Al [No. 225], adsorbed atomic Cl on the (111) surface, step-bound Cl* with 1 Al of the edge row in its first shell, 1 Cl* per 8.5 Å of close-packed B step (triangular microfacet), unreconstructed vicinal (332), 13.1 Å terraces
functional: PBEsol
remark: not checked against measurements
energy relative to its best terrace site: -0.36 eV